Computed values

Within RPBE on rescaled r²SCAN geometries, a P interstitial defect in tetragonal dititanium nitride (Ti₂N) (P4₂/mnm) (P on the N site with the host atom pushed off it, p(PH₃) = p(H₂) = 1 bar, assuming no compound formation) (remark: not checked against measurements; the lowest interstitial has a host atom off its site, which may take a high barrier to reach; in the undisturbed crystal it would dissolve less, bind to vacancies more strongly and perhaps move faster) is found to have a log10 of the solubility in P atoms per host atom (100 °C) of -10.0, a log10 of the solubility in P atoms per host atom (400 °C) of -5.2 and a log10 of the solubility in P atoms per host atom (800 °C) of -2.8.